First-principles data

LaYAgCu (space group P4mm); PBEsol (remark: without LO-TO splitting); maximum zone-center phonon frequency (no LO-TO splitting) 144 cm⁻¹
ordered Zn0.75Hg0.25S (space group P-43m); SCAN+rVV10; energy relative to the composition-weighted average of ZnS and HgS in their F-43m forms 15.72 meV per atom
CaTe (space group F-43m), at 1.5 GPa; PBEsol; enthalpy relative to the NiAs-type phase 380.7 meV per atom
Li3Nb3FeOs2Sn3 (space group Imm2); PBEsol; bulk modulus 172 GPa
WMo3Te8 (space group Imm2), +1.5% biaxial strain in the (010) plane; rVV10; strain energy 4.959 meV per atom; direction-averaged in-plane stress σ_ip (positive for tension) 1.952 GPa
ordered NaBr0.75I0.25 (space group I-42m); PBEsol; bulk modulus 13 GPa
CsSrIrH6 (space group F-43m); PBEsol; static ε_r 13.2
Na2MoO2Se2 (space group C2/c); PBEsol; Debye temperature from elastic wave velocities 137.1 K